Computed values

amorphous In-Ga-Zn-O (In:Ga:Zn = 2:1:2), In atom (neighbours O at 2.05, 2.07, 2.13, 2.26, 2.27 and 2.45 Å; nearest metal Ga at 3.07 Å; 3.56 Å from the defect) at an O vacancy holding two H (charge +1; as two H on metals; the missing O was bonded to 3 In and 1 Zn; nearest metals In at 2.0 Å, Zn at 2.1 Å, In at 2.3 Å, In at 2.5 Å and Zn at 3.6 Å) by LAK on r2SCAN geometries (remark: a learned potential made the glass; the structure isn't a minimum in HSE06; this form is never the stable one in HSE06) => s-orbital spin population in the atom's PAW sphere -0.002 electrons, p-orbital spin population in the atom's PAW sphere -0.002 electrons, d component of the site-projected spin magnetisation (PAW sphere) 0.001 electrons